Simulation summary

We ran optB86b-vdW on Lu3O4Br (P4/mmm) and found that its average electron effective mass is 0.34 m₀.
When intermetallic FeRu2Al (R-3m) is calculated with hybrid DFT (HSE06), the electronic density of states near the Fermi level (within about 0.4 eV) is 0.411 states/eV per atom, the maximum zone-centre vibrational frequency of the computational cell is 344.2 1/cm and the highest spin magnetic moment among all atomic sites is 3.507 μ_B.